Computed values

We ran PBEsol on Ga5AlPAs2Sb3 in #8 and found that its mean atomic volume is 25.1 A^3/atom.
When ordered W0.625Mo0.375 in #155 is calculated with MACE-MPA-0 (machine-learned potential), the E_f is 0.14 eV atom⁻¹.
When the (100) surface of Nb8Co in I4/mmm (4.8 Å film) is calculated with r2SCAN (remark: doubtful: the cells may be in different spin or electronic states, so their differences needn't come from the stated change), the specific surface energy is 2.49 J m⁻².
When a neutral P vacancy in Ag3MnP2O8 in P-1 (42-atom cell, from the pure elements) is calculated with r2SCAN (remark: doubtful), the formation energy E_f is 10.48 eV.
We ran PET-MAD-S 1.6 (machine-learned potential) on As_Cu^{0} in CuPdSr2As2 in #187 (24-atom simulation cell, with respect to the elemental phases) and found that its formation energy E_f is 0.43 eV.
When a neutral Ge vacancy in UGeO4 in I41/a (24-atom cell) is calculated with MVS, the total magnetization of the cell is 4 μB and the maximum spin magnetic moment on a single atom is 1.077 μB.
When Mg2NF in Fd-3m is calculated with SCAN+rVV10, the optical absorption threshold at 10 per micron is 4.439 eV, the optical reflectivity at a wavelength of 589 nm is 9.499 %, the RI at 589 nm is 1.883, the absorption index k at 589 nm is 0.106, the RI at 193 nm is 2.219 and the absorption index k at 193 nm is 0.305.
We ran PET-OMat-S (machine-learned potential) on B_i^{0} in Zr4PN2 in #63 (28-atom simulation cell, with respect to the elemental phases) and found that its formation energy E_f is 1.00 eV.